Formula & System & Theory & Remark & Result \\
\hline
reaction Ti(N(CH3)2)* → Ti(CH3NCH2)* + H* on Al-terminated Al3Ti(110) & - & optB88-vdW//rev-vdW-DF2 & the same calculation in rev-vdW-DF2 missed its lab check; the program warned about an electronic state; the barrier may be too low, as DFT didn't follow the whole path & forward activation barrier from the adsorbed reactant 0.59 eV \\
I-loss step TiNI(a) → TiN(a) + I(a) on the N/Ti-terminated TiN(100) slab & - & optB88-vdW//rev-vdW-DF2 & the same calculation in rev-vdW-DF2 missed its lab check; no saddle was found on the path & peak energy of the proposed reaction pathway with respect to the adsorbed reactant 1.02 eV \\
the CsCl-type RuAl(110) / 7.9 S atoms per nm² / CsCl-type RuAl(110) junction & listed from the bottom up, close-packed rows parallel & r2SCAN + Landauer transport & this method missed its lab check on sharp joins of pure metals; an idealized interface; it has moments that may be an artifact & RA product 2.94 fΩ m²; ⟨R⟩, average electron reflection probability 80.0 %; Landauer G/A 0.2723 ×10¹⁵ S/m² \\
am-InGaZnO$_{4}$ & O atom (bonded to 1 In and 2 Ga; 3.82 Å from the defect) at interstitial H (charge +1; as a hydroxyl; nearest metals In at 2.4 Å, Zn at 2.5 Å, Zn at 2.6 Å, In at 2.6 Å and Ga at 2.7 Å) & HSE06 on r2SCAN geometries & such values missed their lab check; a learned potential made the glass & ¹⁷O NMR quadrupolar coupling parameter C_Q 5.31 MHz \\
In-Ga-Zn oxide (amorphous, 1:2:1 metal atomic ratio) & In atom (bonded to 5 O at 2.05 to 2.26 Å), defect-free, quenched sample 2 & r2SCAN with semicore states & such values missed their lab check, which had only other elements; a learned potential made the glass & quadrupole coupling constant C_Q of ¹¹⁵In -283 MHz \\
cyclo[C(CH)CHCHCHCH]* + O* → cyclo[C(C)CHCHCHCH]* + OH* on Ru(0001) & - & rev-vdW-DF2 & this method missed its lab check & E$_{TS}$ − E$_{IS}$, with the reactants adsorbed separately as the initial state 1.46 eV \\
zinc blende Ge$_{0.5}$Si$_{0.5}$ & Er-for-Si substitution, ordered model, charge +1, Er relaxed off the site & r²SCAN & rough, as its electronic state depends on the k-points; sensitive to a small gap between the defect's levels & Er self-force constant along the softest principal axis 4.5 eV/Å²; middle eigenvalue of the on-site force-constant matrix of Er 6.9 eV/Å²; on-site force constant of Er along the stiffest direction 14.3 eV/Å² \\
β-Si3N4(0001) with 6.0 NH2 and 6.0 NH per nm² & reaction N-H* + SiH3(NMe2) → N-SiH3* + HNMe2 (first ligand exchange), 1.50 nm² cell & transition-state theory on HSE06-D3(BJ)//r2SCAN+rVV10 with a CCSD(T) cluster correction & r2SCAN+rVV10 missed its lab check on barriers & decadic logarithm of the rate of passage over the barrier (s⁻¹ per empty site) starting from gas at 1 Torr and 100 °C -10.6; decadic logarithm of the rate of passage over the barrier (s⁻¹ per empty site) starting from gas at 1 Torr and 200 °C -8.3; decadic logarithm of the rate of passage over the barrier (s⁻¹ per empty site) starting from gas at 1 Torr and 300 °C -6.8; decadic logarithm of the rate of passage over the barrier (s⁻¹ per empty site) starting from gas at 1 Torr and 400 °C -5.7; log_10 k(100 °C) for barrier crossing by the adsorbed reactant (k in s⁻¹) -3.9; log_10 k(200 °C) for barrier crossing by the adsorbed reactant (k in s⁻¹) -0.6 \\
initially bare anatase TiO2(101), after replacing 7.8 O per nm² by S & 1.16 nm² cell & r2SCAN+rVV10 & - & number of severed backbonds in the slab cell 0.0 \\
gas-phase dissociative ionization e⁻ + AlMe2(OAc) → AlMe(OAc)⁺ + CH3 + 2 e⁻ & - & ωB97M-V//ωB97X-D3(BJ) & not checked against measurements & 0 K thermochemical threshold energy 9.63 eV \\
gaseous ZrF2(NMe2)⁻ & singlet, anion of: (dimethylamido)difluorozirconium & ωB97X-D3(BJ) & - & q$_{Hirshfeld}$(Zr) 0.05 e; per-atom F Hirshfeld charge -0.35 e; Hirshfeld charge on the NMe2 ligand -0.35 e \\
(101) surface of α-cristobalite SiO$_{2}$ at a coverage of 4.9 NH$_{2}$ nm⁻² & reaction N-H* + AlMe3 → N-AlMe2* + CH4 (first ligand exchange), 1.63 nm² cell & rev-vdW-DF2//r2SCAN+rVV10 & r2SCAN+rVV10 missed its lab check on barriers; the surface is metastable, as it has a lower form & activation energy E$_{a}$ measured from the adsorbed state 1.17 eV; ΔE‡ relative to separated reactants -0.24 eV; reverse energy barrier from the product state before desorption 1.39 eV \\
P–O bond cleavage in PH(O)(OCH$_{2}$CH$_{3}$)-OCH$_{2}$CH$_{3}$ via acid hydrolysis with H$_{3}$O⁺ in water & 3 further explicit waters, etchant at 1 mol/L, associative path & PBE0-D3(BJ)/SMD//B3LYP-D4 & this method missed its lab check; in ωB97M-V/SMD it lies below a neighboring minimum, so is no barrier from that side; probably too high, as the hydronium must stay beside the bond & Gibbs energy ΔG at 25 °C of transition state 3 (phosphorus–oxygen bond cleavage accompanied by hydrogen transfer) referenced to infinitely separated reactants 90.5 kJ/mol \\
aminated m-HfO$_{2}$(001) surface with 3.8 bridging NH$_{2}$ and 3.8 bridging OH groups per nm², following uptake of 3.8 HF molecules per nm² & 1.05 nm² cell & r2SCAN+rVV10 & a rebuilt layer, which a real surface needn't reach; the starting surface has a lower form & initial-state mean Bader charge of the surface nitrogen atoms that go on to bond 1 added H -1.33 e; final-state mean Bader charge of surface nitrogen bonded to 1 added H -1.15 e; initial mean bond distance to back-bonded Hf neighbours, intact bonds, for surface N that takes up 1 added H 2.200 Å; mean bond distance from surface N carrying 1 added H to its back-bonded Hf neighbors, intact bonds, after modification 2.372 Å \\
gaseous FeH(CO)3 & name: tricarbonylhydridoiron & ωB97X-D3(BJ) & - & minimum Hirshfeld spin population on a single CO ligand -0.05; highest spin population of a single coordinated CO from Hirshfeld analysis -0.03 \\
clean (111)-oriented platinum surface & one impact of a neutral 6.8 eV Xe atom, incident at 45° from the normal, on a line that passes 1.63 Å from Pt at the top and 1.95 Å from Pt at the top, slab at 0 K, at the moment of the greatest force on the projectile & PBEsol on r2SCAN geometries & not checked against measurements; one trajectory, not a mean & potential energy with respect to the substrate at rest and the projectile at infinite separation 2.06 eV \\